Simulation summary

When [Ru(C$_6$H$_5$O$_7$)(OH)(H$_2$O)$_2$] (solvent: water) (octahedral, triplet, ligand bound by 1 alcohol O and 2 carboxyl O, protonated at carboxyl O; ligand, in any protonation state: citrate) is calculated with ωB97M-V/SMD//B3LYP-D4 with 12 explicit outer waters, the net intrinsic atomic orbital charge of the outer-sphere water molecules is 0.19 e.
We ran ωB97M-V/SMD//B3LYP-D4 with 12 explicit outer waters on [Ti(NH$_3$)(OH)$_4$(H$_2$O)] (solvent: water) (octahedral, singlet) (remark: a structure keeps a stray imaginary mode) and found that its net intrinsic atomic orbital charge of the outer-sphere water molecules is -0.05 e.
We ran ωB97M-V/SMD//B3LYP-D4 with 12 explicit outer waters on aqueous [Mg(C2H3O2)(OH)(H2O)4] (octahedral, singlet, ligand bound by 1 carboxyl O; ligand, in any protonation state: acetate) and found that its net intrinsic atomic orbital charge of the outer-sphere water molecules is -0.07 e.
We ran ωB97M-V/SMD//B3LYP-D4 with 12 explicit outer waters on aqueous [Au(CH3N5)2(OH)2]⁺ (square planar, singlet, ligand bound by 2 ring N, protonated at ring N ×2; ligand, in any protonation state: 5-aminotetrazolate) and found that its net intrinsic atomic orbital charge of the outer-sphere water molecules is 0.20 e.
When [Au(C$_3$H$_3$O$_4$)(H$_2$O)] (solvent: water) (linear, singlet, ligand bound by 1 carboxyl O, protonated at carboxyl O; ligand, in any protonation state: malonate) is calculated with ωB97M-V/SMD//B3LYP-D4 with 12 explicit outer waters, the net intrinsic atomic orbital charge of the outer-sphere water molecules is 0.10 e.
When aqueous [Cu(C5H10NO2S)(H2O)3]⁺ (octahedral, doublet, ligand bound by 1 amine N, 1 carboxyl O and 1 thioether S; ligand, in any protonation state: L-methioninate) is calculated with ωB97M-V/SMD//B3LYP-D4 with 12 explicit outer waters, the net intrinsic atomic orbital charge of the outer-sphere water molecules is 0.21 e.
We ran ωB97M-V/SMD//B3LYP-D4 with 12 explicit outer waters on aqueous [Mg(C2H4NO2)(OH)(H2O)3] (octahedral, singlet, ligand bound by 1 amine N and 1 carboxyl O; ligand, in any protonation state: glycinate) and found that its net intrinsic atomic orbital charge of the outer-sphere water molecules is -0.10 e.